Computed values

Al1 Au6 Pd2(110) [No. 12], thickness t = 11.6 Å by HSE12s => density of states within about 0.2 eV of the Fermi energy 0.278 states/eV per atom
MgPbSe2 [R3m], (11-20) surface, 10.0 Å film by DFT-PBEsol => electron affinity χ 3.36 eV
Ti3Ir2NiIn2Al [Amm2], (010) surface, 19.0 Å film by r2SCAN+rVV10 => surface energy 2.19 J m⁻²
Al5 P4 Sb1 [No. 160], Se_P center (site 1 of 4), on 1 of 12 sublattice sites by DFT-r2SCAN => length of lattice vector a 3.980 angstrom, unit-cell parameter c 48.69 angstrom, average bond length at the dopant site (4 nearest neighbors) 2.551 angstrom, relative change in volume per atom 0.555 %
In1 Pd1 Ti2 [No. 123], neutral V_Pd center, periodic cell with 32 atoms by DFT-PBEsol => density of states within about 0.4 eV of the Fermi energy 1.185 states/eV per atom
In3 La9 O2 [No. 164], neutral V_O center, periodic cell with 28 atoms by DFT-r2SCAN => average outward breathing displacement of the defect's nearest neighbours 0.034 angstrom, greatest distance moved by any host atom 0.083 angstrom
Ni1 O4 Rb4 [No. 12] by MACE-MPA-0 (machine-learned potential) (remark: without LO-TO splitting) => highest phonon wavenumber at q = 0 (without LO–TO splitting) 510 1/cm
Cr1 Se8 V3 [No. 166] by rVV10 => atomic volume 21.0 Å³/atom
CaCuAs [P-6m2] by DFT-r2SCAN => density of states within about 0.4 eV of the Fermi energy 0.207 states/eV per atom
Ag2 Cd1 P2 S6 [No. 15], 2D slab, 2 layers thick by rVV10 => electron affinity χ 4.64 eV
Ag1 Co2 Cu1(100) [No. 139], thickness t = 8.9 Å by HISS (remark: doubtful: the cells may be in different spin or electronic states, so their differences needn't come from the stated change) => largest atomic spin magnetic moment 2.418 μ_B
Ga3 La1 [No. 194], neutral V_La center, Ga-rich case, periodic cell with 24 atoms by DFT-r2SCAN => defect formation energy 1.78 eV
Ir1 Li2 Na2 O4(001) [No. 12], thickness t = 6.0 Å by HISS => largest atomic spin magnetic moment 0.635 μ_B
As1 Pd2 Te1 [No. 187] by MGGAC => density of states within about 0.2 eV of the Fermi energy 0.543 states/eV per atom
Ni1 Se1 Si1 [No. 29] by DFT-r2SCAN (remark: doubtful: the gap is so narrow that the bands may be inverted) => effective mass of electrons 0.73 m0
alpha-PbO [No. 129], Ag_Pb center, doped with 6.25% silver by rev-vdW-DF2 => total spin moment per cell 0.999 μ_B, largest atomic spin magnetic moment 0.364 μ_B
Mo1 Ru12 W3 [No. 25], neutral W_Ru center (site 2 of 8), periodic cell with 32 atoms by DFT-r2SCAN => density of states within about 0.4 eV of the Fermi energy 0.908 states/eV per atom
MoNiSi [Pnma], (001) surface, 10.4 Å film by DFT-PBEsol => density of states within about 0.2 eV of the Fermi energy 0.738 states/eV per atom
BaPdO3 [C2/m], (100) surface, 4.9 Å film by DFT-HSE06 => computed energy gap 2.90 eV
Ti2GaN [R3m], (11-20) surface, 8.9 Å film by BEEF-vdW => E_vac − EF 3.49 eV
K1 Pr1 Te2 [No. 166] by DFT-r2SCAN => magnetization M 0.50 μB per atom
Ca2 Cu1 Ge3 Pt4 [No. 115], neutral V_Ge center (5-fold site), pure-element reservoirs, 30-atom supercell by DFT-HSE06 (remark: doubtful: it includes the strain energy of another functional's geometry) => defect formation energy 1.86 eV
Ti2PtPd [Cmmm], neutral O interstitial, 32-atom cell by DFT-r2SCAN => density of states within about 0.4 eV of the Fermi energy 0.995 states/eV per atom
Cu1 Mg3 Sc4 [No. 123], Li_Mg center (13-fold site), on 1 of 12 sublattice sites by DFT-HSE06 => density of states within about 0.4 eV of the Fermi energy 0.626 states/eV per atom
La2AuIn8 [P4/mmm] by DFT-PBEsol => length of lattice vector a 4.771 angstrom, unit-cell parameter c 12.22 angstrom
Ta5Rh [P4/mmm], (110) surface, 9.2 Å film by r2SCAN+D3(BJ)-ATM => density of states within about 0.2 eV of the Fermi energy 0.935 states/eV per atom
Co1 Ir1 La6 Pt2 [No. 146], Y_La center (site 2 of 2), on 1 of 24 sublattice sites by DFT-PBEsol => density of states within about 0.4 eV of the Fermi energy 0.779 states/eV per atom
Hf2Mo2C3 [C2/m], (001) surface, 10.4 Å film by DFT-r2SCAN => average nearest-neighbor distance 2.095 angstrom, distance between the top and bottom atomic planes of the slab 8.674 angstrom, min. internuclear distance 1.936 angstrom
S1 Se4 Te3 Zn8 [No. 6], neutral V_Te center (site 2 of 3), pure-element reservoirs, 32-atom supercell by DFT-r2SCAN => defect formation energy 3.15 eV
Ti3Ni2Si4 [C2/m], (001) surface, 20.4 Å film by v2-sregTM => E_vac − EF 3.91 eV
Tl3Cu3Ta2S8 [P1], Se substituting for S (site 1 of 4), 1 in 16 by SCAN+rVV10 (remark: doubtful: it includes the strain energy of another functional's geometry) => energy of substitution 0.39 eV
Ga1 In6 Sb7 [No. 12], Sn_In center (site 1 of 3), on 1 of 18 sublattice sites by DFT-r2SCAN => density of states within about 0.4 eV of the Fermi energy 0.562 states/eV per atom